First-principles data

## grain-boundary diffusion of O in the Σ9 (114)[1-10] symmetric tilt boundary of bcc W
GGA-PBEsol results
remark: the same calculation in r2SCAN missed its lab check
relative energy of substitutional O, referenced to the most stable O state there: 1.16 eV
energy penalty for interstitial occupancy by O relative to its most stable state there: 0.00 eV